DFT results

LiNbO2 (P63/mmc), -0.75% biaxial strain in the (0001) plane by PET-MAD-S 1.6 (machine-learned potential) → κl,avg (300 K) 15.48 W/(m K), lattice thermal conductivity perpendicular to the c axis at 300 K 20.84 W/(m K), lattice thermal conductivity parallel to c (300 K) 4.753 W/(m K), average lattice thermal conductivity of the isotopically pure crystal at 300 K 15.63 W/(m K)
AlB2-type TiB2 (P6/mmm) by GGA-PBEsol → elastic tensor component C33 475.4 GPa, elastic tensor component C44 275.7 GPa, Poisson's ratio νH in the Hill approximation 0.120, polycrystalline longitudinal elastic wave velocity vl 11.68 km/s, aggregate shear-wave velocity VS 7.670 km/s, Debye temperature from elastic constants 1232 K [experiment: C33 440 GPa (single crystal), C44 250 GPa (single crystal), Poisson's ratio 0.11 (298 K), longitudinal speed of sound 11.23 km/s (ceramic, hot pressed, 98.9% TiB2, 1% void fraction), transverse speed of sound 7300 m/s (ceramic, about 1% porous, ultrasonic), Debye temperature 807 K (calorimetric, low-temperature heat capacity)]